Simulation summary

| Crystal | Symmetry | System | Functional | Theoretical bandgap energy [eV] | expt. |
|---|---|---|---|---|---|
| monoclinic ordered Mg0.25Zn0.75SiO3 | C2 | - | HSE06 | 5.61 | - |
| orthorhombic WRu | Cmmm | - | PBEsol | 0.00 | WRu (phase not stated): band gap 0 eV (a metal, no gap) |
| KCd2AlS4 | I-42m | - | r2SCAN+rVV10+SOC | 1.77 | - |
| tetragonal AgIn3As2S2 | P-4m2 | - | MN15 | 1.96 | - |
| NbGaCl6 | R-3 | - | DD-RSH-CAM | 2.46 | - |
| trigonal BaSr2Bi2 | P-3m1 | - | revPBE0 | 1.94 | - |
| orthorhombic Ti5Nb | Cmmm | - | HSE06 | 0.00 | - |
| NaIn2ClBr2 | I4/mmm | - | HSE06 | 2.45 | - |
| triclinic ordered Zn1.5Hg0.5WO4 | P1 | +2.4% uniaxial strain along [001], other dimensions held | LC-ωPBE | 6.57 | - |
| tetragonal Ga6As5Sb | P-4m2 | on the lattice of Al6As5Sb | GW (G0W0@HSE06) | 1.30 | - |
| rock-salt InP | Fm-3m | - | WC+SOC | 0.00 | InP (zinc blende, F-43m): band gap 1.34 eV (300 K) |
| rhombohedral double perovskite Ba2BiSbO6 | - | - | HISS | 3.56 | - |